First-principles data

(100) silicon with a 2×1 dimer reconstruction and every dimer atom singly H-terminated, etch step (*Si)2(*SiH)Si(OCH3) + H2O(g) → (*Si)2Si(OCH3)(OH) + *SiH2 (H2O breaking the Si-Si dimer bond), lateral cell size: 1.18 nm² by rev-vdW-DF2//r2SCAN+rVV10 (remark: r2SCAN+rVV10 missed its lab check on barriers) -> activation barrier (from the adsorbed state) 1.32 eV, transition-state energy (relative to the separated reactants) 0.99 eV, reverse barrier 1.90 eV